Calculated properties

[PBEsol] Ag4TeS7 (space group P1): m_e* = 0.47 m_e
[r2SCAN+D3(BJ)-ATM] Cs2SI2Cl2Br2 (space group Fmmm) (remark: doubtful): m_e* = 0.23 m_e
[HSE06] AgCuHgSiS4 (space group I-4): m_e* = 0.21 m_e
[SG4] BaSO4 (space group I4_1/amd): m_e* = 0.53 m_e
[r2SCAN] CsKTl2O2 (space group Cm): m_e* = 0.50 m_e
[rev-vdW-DF2] Li4NCl (space group R-3m), +0.5% biaxial strain in the (0001) plane: m_e* = 0.39 m_e
[AK13] Ag3TeF (space group R3): m_e* = 0.51 m_e
[rVV10] K2Bi2O2SSe (space group P4mm): m_e* = 0.24 m_e
[TASK] PtAs2 (space group C2/c): m_e* = 0.30 m_e
[HSE06] KLa2TaS4O2 (space group P-1): m_e* = 0.71 m_e
[LDA] ScAl5N6 (space group P31m): m_e* = 0.94 m_e
[HSE06] Rb2HfCl4Br2 (space group I4/mmm) (remark: doubtful): m_e* = 1.44 m_e
[HSE06] In2AlP2N (space group Cm): m_e* = 0.12 m_e
[WC] CsYSTe (space group R3m): m_e* = 0.45 m_e
[HSE06+D3(BJ)] AlPSe3 (space group C2/m): m_e* = 0.30 m_e
[TASK] AlGa2NO7 (space group Cm) (remark: doubtful): m_e* = 8.74 m_e